When lanthanum aluminum telluride (LaAlTe$_{2}$) [Pm, No. 6] (uniaxial strain ε = -2.4% along [001]) is calculated with GGA-PBEsol, the lowest optical phonon at the zone centre (negative if imaginary) is 76.59 cm⁻¹.

We ran r2SCAN+rVV10 on the Co-Ni-Pt-Ga compound Co$_{4}$NiPtGa$_{6}$ [I4/mmm, No. 139] (remark: doubtful: the cell and its end members may not have kept one structure) and found that its energy of mixing from Co2NiGa3 and Co2PtGa3 in the P4/mmm structure is -1.262 meV/atom.

When the Rh-Pt-Sn compound RhPt$_{2}$Sn$_{2}$ [P-3m1, No. 164] is calculated with DFT-LDA (remark: doubtful: the cell is unstable against strain in DFT), the elastic constant C11 is 166.5 GPa, the elastic constant C12 is 232.2 GPa, the elastic constant C13 is 103.5 GPa, the elastic constant C33 is 257.2 GPa and the elastic constant C44 is 29.96 GPa.

We ran r²SCAN on the Sc-Ni-Al-In compound Sc$_{2}$Ni$_{8}$AlIn [Immm, No. 71] and found that its energy of formation is -0.36 eV per atom.

We ran HLE17 on copper mercury aluminum sulfide (CuHg$_{2}$AlS$_{4}$) [I-42m, No. 121] and found that its hole mass (harmonic mean over directions) is 3.909 m_e.

When actinium gallium fluoride (AcGaF$_{6}$) [R-3m, No. 166] (P = 16 GPa) is calculated with GGA-PBEsol (remark: without LO-TO splitting), the top optical phonon is 653 cm⁻¹.

When ordered Mg$_{0.75}$Zn$_{0.25}$O [P4/mmm, No. 123] (uniaxial strain ε = -4.5% along [100]) is calculated with r²SCAN, the lattice constant c is 8.556 Å, the density is 4.593 g/cm³, the mean distance to the nearest neighbour is 2.069 Å, the shortest distance from O to its first shell of neighbours is 2.069 Å, the longest distance from O to its first shell of neighbours is 2.170 Å and the mean transverse strain is 1.018 %.

When zirconium molybdenum nitride (ZrMoN$_{2}$) [P312, No. 149] (at the lattice parameters of TiMoN$_{2}$) is calculated with optB88-vdW, the density of states within about 0.4 eV of the Fermi level is 0.293 states/eV per atom.